DFT results

With LDA, we obtain for tetragonal PtPd$_3$Ni$_4$ (I4/mmm, #139) a net moment of 0.52 μB per atom. With GGA-PBEsol, we obtain for TlCdCrI6 (P312) a net moment of 0.33 μB per atom.